HSE06 on r2SCAN geometries run on cubic AlSb in F-43m, cubic, (111) intrinsic stacking fault, 2×10²⁰ e⁻/cm³ in the conduction band (remark: not checked against measurements) finished: planar fault energy = 25.6 mJ/m²
r2SCAN+rVV10 run on Se interstitial impurity inside a free-standing octahedral (1T) PtSe2 monolayer (remark: the same atoms are lower as another defect; such values missed their lab check) finished: (2+/+) charge transition level above the VBM = -0.62 eV, (2+/+) charge transition level below the CBM = 2.19 eV, ε(+2/+1) vs. vacuum = -6.57 eV, (+/0) charge transition level above the VBM = 0.20 eV, (+/0) charge transition level below the CBM = 1.37 eV, ε(+1/0) vs. vacuum = -5.75 eV
transition-state theory on optB88-vdW//r2SCAN+rVV10 run on clean (0001) surface of ruthenium, reaction Ru(tmm)(CO)3 → Ru(tmm)(CO)2* + CO* (Ru(tmm)(CO)3 = tricarbonyl(trimethylenemethane)ruthenium) at a full inhibitor layer of butylphosphonic acid (bound by BuPO3H2 → PC4H10O3* + ½ H2; 5.7 per nm²), A = 1.57 nm², P = 10 Pa (remark: not checked against measurements; a structure isn't fully relaxed; a surface atom is drawn up, over an unknown barrier; from a constrained structure, not a true saddle; other bonds change too; the final products' energy is unknown; the reference layer relaxed to a lower form; with estimated vibrations) finished: lg(r_net / s⁻¹) per site, competing pathways excluded, T = 150 °C = -60.2, lg(r_net / s⁻¹) per site, competing pathways excluded, T = 250 °C = -49.0, lg(r_net / s⁻¹) per site, competing pathways excluded, T = 350 °C = -41.3
PBE0-D3(BJ)//ωB97X-D3(BJ) run on dissociation of an isolated AlH2(NH3) molecule into AlH(NH3) and H⁻ upon capture of a free electron (remark: not checked against measurements) finished: thermochemical threshold at 0 K = 1.95 eV
r2SCAN+rVV10 run on Cl-covered Si(111), reaction H(g) + Cl* → HCl(g) (abstraction by a radical) at a surface Si atom, 1.15 nm² cell (remark: this method missed its lab check on barriers) finished: activation barrier from the adsorbed state = 0.23 eV, apparent activation energy (TS relative to the separated reactants) = 0.17 eV, reverse reaction barrier relative to the adsorbed product state = 0.82 eV, ΔE‡_overall, largest rise from any state to a subsequent one, desorption step included = 0.25 eV
r2SCAN-D4/SMD//B3LYP-D4 with no outer waters and a literature proton hydration energy run on ionization equilibrium [Mn(H2PO4)(H2O)5]⁺ ⇌ H⁺ + [Mn(HPO4)(H2O)5] in aqueous media, ligand, in any protonation state: phosphate (remark: the same calculation in ωB97M-V/SMD missed its lab check; the method's mean absolute error on like measurements is 4.0 log units) finished: pKa (25 °C) = 5.6
r2SCAN+rVV10 run on P21/c HfO2 with 3.12% of the cations replaced by Ca and 6.25% by Nb, cell and ions relaxed to zero stress, single Hf29Nb2CaO64 SQS cell finished: effective number of nearest neighbors of Nb = 6.6, average bond length lav of Nb = 2.046 Å, effective number of nearest neighbors of Hf = 6.7, average bond length lav of Hf = 2.125 Å, effective number of nearest neighbors of Ca = 6.8, average bond length lav of Ca = 2.282 Å
HSE06 on r2SCAN geometries run on amorphous InGaZnO4 (cooled at 270 K/ps), O atom (bonded to 3 In and 1 Ga; 3.53 Å from the defect) at interstitial H (charge +1; as a hydroxyl; nearest metals Ga at 2.6 Å, Zn at 2.7 Å, In at 2.7 Å, In at 3.0 Å and In at 3.0 Å) (remark: such values missed their lab check; a learned potential made the glass; includes a lasting rearrangement of the glass) finished: ¹⁷O C_Q = -3.00 MHz
PBEsol on r2SCAN+rVV10 geometries run on shorted MIM capacitor with a wurtzite AlN(0001) dielectric and W(110) electrodes, 8 cation planes thick, bcc W strained to fit the film, abrupt single-domain model, polarized from bottom to top, with one N moved from the film's outermost layer into the electrode at the top interface, one per 42 Å², neutral cell (remark: not checked against measurements) finished: reaction energy for nitrogen transfer from the film into the electrode = 2.85 eV
HSE06 on r2SCAN geometries run on amorphous In-Ga-Zn-O (In:Ga:Zn = 2:1:1), H atom (neighbours Ga at 1.90 Å (which has 5 O); nearest O at 2.36 and 2.55 Å) with the most spin in its sphere at interstitial H (charge 0; as H on metal; nearest metals Ga at 1.9 Å, Zn at 2.6 Å, Ga at 2.7 Å, Ga at 2.8 Å and In at 2.9 Å) (remark: a learned potential made the glass; this form is never the stable one in HSE06) finished: s contribution to the local spin moment in the PAW sphere = 0.308 electrons
r2SCAN+rVV10 run on organosilicate glass (SiCOH) with CH2 as a quarter of its bridges (modelled as Si32C16O48H32), reaction Si-O + HF → Si-F + H-O of one molecule with one Si-O bond, at one 1.63 Å bond picked for a low transition state, with the attacked Si bonded to 3 O and 1 C, and the leaving O to 2 Si at an angle of 138° to the bond (remark: this method missed its lab check on reaction energies; the glass is a bond-switching model) finished: Gibbs free energy of reaction at 25 °C with each gas at 1 bar = 0.04 eV, Gibbs free energy of reaction at 400 °C with each gas at 1 bar = 0.60 eV, Gibbs free energy of reaction at 900 °C with each gas at 1 bar = 1.31 eV
r2SCAN run on polar Pca2₁ HfO2 containing Sm on 6.25% of cation sites together with compensating O-site vacancies on 1.56% of O sites, zero stress, single Hf30Sm2O63 SQS, homogeneous polarization switching via the tetragonal phase (remark: the same calculation in r2SCAN+rVV10 missed its lab check; the tetragonal structure is distorted; real films switch at far lower fields) finished: intrinsic Ec from the steepest slope of the path (forward) = 14.8 MV/cm, Ec,int from the path's maximum slope, backward direction = 10.7 MV/cm
r2SCAN run on amorphous In-Ga-Zn-O (In:Ga:Zn = 2:2:1), O atom (bonded to 2 In and 2 Ga; to 1 In and 2 Ga without the defect; 3.95 Å from the defect) at interstitial H (charge +1; as a hydroxyl; nearest metals Ga at 2.3 Å, Zn at 2.5 Å, Zn at 2.9 Å, In at 3.0 Å and In at 3.1 Å) (remark: such values missed their lab check; a learned potential made the glass) finished: ¹⁷O C_Q = -2.29 MHz, η (EFG) = 0.40
CCSD(T)//ωB97X-D3(BJ) run on gaseous CNMe, name: methyl isocyanide (remark: not checked against measurements; the ion is at best metastable; a dipole-bound anion wouldn't show in this basis) finished: adiabatic EA with the anion optimized to a complex of weakly interacting fragments = -0.16 eV
r2SCAN run on symmetric [1-10] tilt grain boundary on the (331) plane in rutile SnO2 (remark: not checked against measurements; a lower structure may exist) finished: ideal work of separation referenced to relaxed pristine surfaces = 1.89 J m⁻²
LAK on r2SCAN geometries run on amorphous Ga2O3, O atom (bonded to 3 Ga; 2.82 Å from the defect) at an O vacancy (charge 0; the missing O was bonded to 3 Ga; nearest metals Ga at 1.5 Å, Ga at 1.7 Å, Ga at 2.0 Å, Ga at 2.8 Å and Ga at 3.1 Å) (remark: such values missed their lab check; a learned potential made the glass) finished: ¹⁷O C_Q = 3.58 MHz
optB86b-vdW on r2SCAN geometries run on tetragonal MoSi2 in I4/mmm, tetragonal, Ag_Mo defect, chemical-potential range limited by precipitation of the pure elements or by vacancies forming spontaneously, without other compounds as competing phases (remark: not checked against measurements; may not be converged with the cell's size) finished: solution energy of Ag under Mo-rich conditions, relative to bulk Ag = 3.96 eV, solution energy of Ag under Si-rich conditions, relative to bulk Ag = 2.58 eV
LAK + Landauer transport run on B impurity in a Σ3 [1-10](112) symmetric tilt boundary of FCC Ir, interstitial solute, 2.76×10¹⁴ atoms/cm² (remark: the same calculation in r2SCAN missed its lab check on pure metals' clean boundaries; may not be converged) finished: additional specific resistance due to the solute = -0.055 fΩ m², resistance-area product = 0.548 fΩ m², electron reflection coefficient R (mean) = 51.9 %, Landauer conductance divided by cross-sectional area = 0.9469 ×10¹⁵ S/m²
r2SCAN+rVV10 run on bilayer of GaSe-type In2SSe (S-In-In-Se from the bottom) on InSe with its upper layer shifted 5/12 of the cell's long diagonal from AbbA AbbA stacking, sites lettered from the bottom, anions in capitals, strained to a common lattice, AbbA BccB is at 1/3 (remark: not checked against measurements) finished: stacking energy relative to AbbA BccB = 11.59 meV per unit cell, interlayer distance between facing atomic planes = 3.130 Å, change in electrostatic potential from the bottom vacuum to the top vacuum = 147.3 mV
ωB97M-V//ωB97X-D3(BJ) run on gas-phase dissociation ZnEt(NCO)⁺ → ZnEt + NCO⁺ (remark: not checked against measurements) finished: ΔE of dissociation at 0 K = 6.58 eV
HSE06 run on a Si dangling bond (backed by two O and one Si) near the interface of SiO2 on Si(110), 1.4 Å into the amorphous SiO2 from interface 1, total charge 0, reaction: Si-H + H2O → Si-OH + H2 (remark: one path at one site in one model; not checked against measurements) finished: ΔE‡ (forward) = 1.74 eV
LAK on r2SCAN geometries run on a-In-Zn-O (cation ratio In:Zn = 2:1), O atom (bonded to 2 In and 2 Zn; 3.58 Å from the defect) at an O vacancy holding two H (charge +2; as one H on metal and a hydroxyl; the missing O was bonded to 2 In and 2 Zn; nearest metals In at 2.0 Å, Zn at 2.1 Å, In at 2.7 Å, Zn at 3.3 Å and Zn at 3.4 Å) (remark: such values missed their lab check; a learned potential made the glass) finished: ¹⁷O C_Q = 2.47 MHz
ωB97M-V//ωB97X-D3(BJ) run on gaseous SnMe3(SiMe3), name: trimethyl(trimethylsilyl)tin (remark: not checked against measurements; the ion is at best metastable) finished: AEA = -0.61 eV, VDE of the anion = 0.55 eV
PBEsol run on GaN, Ge_Ga defect, in the q = +1 charge state finished: on-site force constant of Ge along the softest direction = 25.3 eV/Å², Ge self-force constant in the principal direction of intermediate stiffness = 26.5 eV/Å², on-site force constant of Ge along the stiffest direction = 26.5 eV/Å²